First-principles data

Cu₃TaSeS₃ in R3m, No. 160 by HSE06 → calculated band-gap energy 2.81 eV
HfRe₂ in P6₃/mmc, No. 194 by PBEsol → length of lattice vector a 5.224 angstrom, c 8.562 angstrom, volumetric mass density 18.09 g/cm^3, nearest-neighbor distance averaged over all atoms 2.721 angstrom, shortest nearest-neighbor distance 2.533 angstrom [experimental value: a = 5.239, c = 8.584 Å (C14)]